{"formula": "CH3NH on Ru(10-11)", "xc": "RPBE//rev-vdW-DF2", "remark": "the same calculation in rev-vdW-DF2 missed its lab check", "formation energy (gas-phase references: CH4, NH3, H2) [eV]": 0.70}
{"formula": "CH2C(O)CHC(CH2)O on Mo(321)", "xc": "RPBE//rev-vdW-DF2", "remark": "the same calculation in rev-vdW-DF2 missed its lab check", "formation energy (gas-phase references: CH4, H2O, H2) [eV]": 5.09}